Q: What does DFT (PBE) give for Al$_2$Ga$_2$PAs$_2$Sb in Cm (remark: doubtful: it includes the strain energy of another functional's geometry)?
A: The alloy formation enthalpy from the Cm parent compounds Ga$_4$PAs$_2$Sb and Al$_4$PAs$_2$Sb is 11.23 meV/atom.

Task: estimate the HSEsol result for AlGa$_3$PAs$_2$Sb in Cm (remark: doubtful: it includes the strain energy of another functional's geometry).
Answer: alloy formation enthalpy from the Cm parent compounds Ga$_4$PAs$_2$Sb and Al$_4$PAs$_2$Sb -7.522 meV/atom